Simulation summary

Within PBE, PdAuCd2 (Fm-3m) is found to have a density of 11.92 g/cm³, an energy above competing phases of 9 meV/atom, a cohesive energy of 2.35 eV/atom and a states at Fermi level of 0.32 per eV per atom.